SevenNet-l3i5+D3(BJ) (machine-learned potential) run on Be2Zn4S2TeSe3 in C2 finished: lowest q = 0 optical phonon frequency ν_opt (minus sign if imaginary) = 60.60 1/cm